DFT results

DFT (PBEsol) gives a neutral Hf-on-Zr antisite (Hf(Zr)) in ordered Hf0.75Zr0.25Sb0.5As0.5 (space group P3m1) (32-atom host supercell, chemical potentials taken from the elemental phases) a formation energy E_f of 0.42 eV.

DFT (PBEsol) predicts that LaCr2Si2C (space group P4/mmm) has a density of electronic states g(E) within roughly 0.4 eV on either side of the Fermi level of 0.727 states/eV per atom, a DOS spin polarization near EF of 4.56 % and a highest spin magnetic moment among all atomic sites of 0.227 μB.

HSE06 hybrid DFT predicts that Bi replacing Pb (Bi(Pb)) (site 3 of 3) in Pb3TiSn2O9 (space group P3m1) (on 1 of 6 sublattice sites) (remark: doubtful: it includes the strain energy of another functional's geometry) has a substitutional energy of 2.08 eV.

HSE06 hybrid DFT predicts that SnHgS2 (space group P-3m1) (remark: doubtful: it relaxed to a cell whose proportions differ from the given one's by over 8%) has a calculated VBM–CBM gap of 0.51 eV.